tetragonal AgCd$_2$AlTe$_4$ (space group #121), Cr at the Al position by r2SCAN+rVV10 with HSE06 band edges -> (+/0) donor level above the valence band 0.35 eV, (+/0) donor level below the conduction band 1.48 eV, (0/-) acceptor level above the valence band 1.05 eV, (0/-) acceptor level below the conduction band 0.78 eV